{"compound": "breaking of the Si–Br bond in SiH3-Br by aqueous HF2⁻", "system": "with 3 extra explicit water molecules and 1 M etchant, via an associative route", "method": "PBE0-D3(BJ)/SMD//B3LYP-D4", "remark": "this method missed its lab check; rough, as its top isn't a saddle", "log10 of the Eyring rate per bond in s⁻¹ (25 °C, 1 mol/L of etchant)": 8.0}
{"compound": "non-crystalline ZnSnO3", "system": "reaction Zn-O + H2 → Zn-H + H-O of one molecule with one Zn-O bond, at one 2.07 Å bond picked for a low transition state, with the attacked Zn bonded to 4 O, and the leaving O to 3 Zn and 1 Sn at angles of 97°, 111° and 125° to the bond, in the product", "method": "r2SCAN+rVV10", "remark": "a learned potential made the glass; reducing the cations instead may be far more favourable", "Bader charge of the attacked Zn [e]": 1.20, "Bader charge of the leaving O [e]": -1.27, "Bader charge of the molecule's attacking H [e]": -0.40, "Bader charge of the transferred H [e]": 0.58}
{"compound": "β-Si3N4(0001) termination carrying 6.0 NH2 + 6.0 NH per nm²", "system": "surface N atom (bonded to Si, and to Ta of the adsorbate; accepting an H bond from N; level with the adsorbate-free surface's top heavy atom) beside the adsorbed product of the step N-H* + TaCl5 → N-TaCl4* + HCl, surface coverage 0.67 nm⁻²", "method": "HSE06 ΔSCF on r2SCAN+rVV10 geometries", "remark": "its lab check passed, but had no case like this; the product may have lower forms", "core-level N 1s binding energy (from the vacuum level of the adsorbate-free surface, calibrated to one measured line) [eV]": 400.47, "core-level N 1s binding-energy shift (relative to the substrate's own line) [eV]": 0.03}
{"compound": "AlN(10-10) (clean surface)", "system": "reaction AsH3(g) → AsH2* + H* (dissociative adsorption; AsH2 goes to the Al atom and H to the N atom) at two bonded surface atoms (bare Al and bare N), 1.23 nm² surface cell", "method": "HSE06-D3(BJ)//r2SCAN+rVV10", "remark": "not checked against measurements", "adsorption energy before reaction (negative if bound) [eV]": -1.15, "reaction energy (from the separated reactants to the product) [eV]": -2.47}